## Pt5S3Se5Te2 (P3m1, #156)
HSE06+D3(BJ) results
remark: doubtful: it relaxed to a cell whose proportions differ from the given one's by over 8%
elastic constant C33: 46.03 GPa
elastic constant C44: 56.73 GPa
Poisson's ratio (Hill average): 0.221

## MgCd4Se3Te2 (R3m, #160)
r2SCAN meta-GGA results
volume: 30.9 Å³/atom

## Ga4Al4TeSe7 (P3m1, #156)
HSE06+D3(BJ) results
calculated band gap: 1.20 eV

## Cs2NaScH6 (Fm-3m)
r2SCAN meta-GGA results
static dielectric constant: 8.6

## NbMo2 (Fd-3m)
HSE06 hybrid DFT results
remark: doubtful: it includes the strain energy of another functional's geometry
formation energy: 0.10 eV/atom

## MgRh5 (P-62m, #189), biaxially strained by +1% in the (0001) plane
r2SCAN meta-GGA results
lattice constant a: 4.765 Å
lattice constant c: 4.350 Å
density: 10.46 g/cm³
mean distance to the nearest neighbour: 2.686 Å
shortest distance from Rh to its first shell of neighbours: 2.679 Å
longest distance from Rh to its first shell of neighbours: 2.836 Å

## ZnInGaS4 (I-4, #82), lattice parameters set to ZnInGaSe4 values
BEEF-vdW results
remark: without LO-TO splitting
highest zone-center phonon: 285 cm-1

## ZnSnBr6 (R-3)
PET-MAD-S 1.6+D3(BJ) (machine-learned potential) results
volume: 27.1 Å³/atom

## PbIn4P4Se (R3m), on the lattice of CdIn4P4Se
DFT (PBEsol) results
calculated band gap: 0.37 eV

## AuSi (Pnma, #62)
HSE06 hybrid DFT results
remark: without LO-TO splitting
highest zone-center phonon: 307 cm-1

## Pb4Se3Te (R-3m, #166)
HSE06 hybrid DFT results
calculated smallest direct gap: 0.889 eV

## MgTiN2 (R-3m, #166)
revM06 results
calculated band gap: 3.03 eV

## CuAg2C3N3Se3 (Cm)
DFT (PBEsol) results
hole mass (harmonic mean over directions): 0.508 m_e
shear modulus (Hill average): 8.69 GPa
Young's modulus (Hill average): 24.09 GPa
highest zone-centre vibration of the computed cell: 2187 cm⁻¹
Poisson's ratio (Hill average): 0.387
longitudinal speed of sound in a polycrystal: 3.587 km/s

## Fr2MnI2Cl4 (I4/mmm), +1% biaxial strain in the (001) plane
r2SCAN meta-GGA results
volume: 34.5 Å³/atom

## CsCdSbCl6 (P312, #149)
r2SCAN+D3(BJ)-ATM results
volume: 35.0 Å³/atom

## LiNbPtHg (F-43m)
WC results
hole mass (harmonic mean over directions): 0.280 m_e

## PSeCl (P3m1)
PBEsol+D3 results
elastic constant C13: 16.17 GPa
elastic constant C33: 43.52 GPa
elastic constant C44: 14.87 GPa
Poisson's ratio (Hill average): 0.243

## GaIn4N5 (Imm2, #44)
r2SCAN meta-GGA results
formation energy: -0.17 eV/atom

## NaLiCu2Br4 (I222, #23)
r2SCAN meta-GGA results
remark: doubtful: it relaxed to a cell whose proportions differ from the given one's by over 8%
formation energy: -1.09 eV/atom

## Ca3AlO4F (I4/mcm)
SevenNet-0+D3(BJ) (machine-learned potential) results
volume: 12.1 Å³/atom

## RhZn2Ga (P4/mmm)
DFT (PBEsol) results
resistivity times mean free path, ρλ (mean over directions): 8.043 10⁻¹⁶ Ω m²
resistivity times mean free path, ρλ (in the basal plane): 8.085 10⁻¹⁶ Ω m²
resistivity times mean free path, ρλ (along c): 7.960 10⁻¹⁶ Ω m²
Poisson's ratio (Hill average): 0.345
longitudinal speed of sound in a polycrystal: 4.909 km/s
transverse speed of sound in a polycrystal: 2.386 km/s

## TiAl3 (Pm-3m, #221), P = 12 GPa
r2SCAN meta-GGA results
volume: 14.2 Å³/atom

## CsCl-type PdCu
SCAN results
density of states within about 0.2 eV of the Fermi level: 0.884 states/eV per atom
mean Fermi velocity: 3.320 10⁵ m/s

## SiGeN2O (P21, #4)
r2SCAN meta-GGA results
mean distance from Si to its 4 nearest neighbours: 1.702 Å
mean distance from Ge to its 4 nearest neighbours: 1.807 Å